Computed values

Formula  Symmetry  Case  Method  Result
AlBC2Na2  P-6m2, No. 187  -  DFT-PBEsol  lowest optical phonon at the zone centre (negative if imaginary) 112.9 cm⁻¹
O6Si2Zr  C222, No. 21  +4.5% biaxial strain in the (001) plane  CHGNet 0.3.0 (machine-learned potential)  volume 17.9 Å³ per atom
MoZrTaSe6  -  sheet  DFT-PBEsol  net moment 0.00 μB per atom
MoSeTe  P6_3mc, No. 186  -0.8% biaxial strain in the (0001) plane  DFT (LDA)  energy relative to the unstrained cell 1.843 meV/atom; mean in-plane stress, positive in tension -1.621 GPa